Formula, Symmetry, Case, Theory, Remark, Result
Ag16Cd7Ge8TaTe8Se24, Cm, -, r2SCAN+rVV10, -, volume 27.3 Å³/atom
CoNi2, Immm, -, r²SCAN, -, density 9.24 g/cm³; energy above competing phases 6 meV/atom; cohesive energy 4.69 eV/atom; states at Fermi level 0.75 per eV per atom
SrSiO3, P-1, boron at an interstitial site (B_i), r²SCAN, with the framework broken, binding energy of one added B atom -3.70 eV
BeSO4, I-4, atoms: as cut, G₀W₀@r2SCAN, -, calculated band gap by G0W0 11.17 eV
K2CuNbSe4, Fddd, -, "an optimally tuned hybrid (PBE-based, with a spin-orbit correction)", -, "calculated excess of the least direct gap over the band gap, by the optimally tuned hybrid 0.20 eV"
Ba2CrO5, C2/m, phosphorus dopant on a chromium site (PCr), "the study of a defect (r2SCAN, against HSE06's band edges, with one trapped carrier's self-interaction removed)", -, "defect's formation energy in mid-gap, under the growth that favours it 1.01 eV"
Mo2Ga2C, P63/mmc, (0001)-oriented surface, r²SCAN, -, work function 4.58 eV
Zr2Co3Ga, P63/mmc, dilute Si impurity, r²SCAN, -, heat of solution of Si -1.63 eV; heat of solution of Si at saturation 0.18 eV; change of volume by one atom of Si -3.0 Å³